At the rev-vdW-DF2 level, Ir substituting for one Si atom at a depth of 3.0 Å in Si-terminated NiSi2(111) shows an Ir height above the topmost atoms of the clean surface of -2.87 Å, an off-site displacement of Ir of 0.17 Å, a nearest Ir–Si separation of 2.49 Å, a nearest Ir–Ni separation of 2.58 Å, a net Bader charge of Ir of -0.91 e and a maximum host-atom displacement Δr_max of 0.47 Å.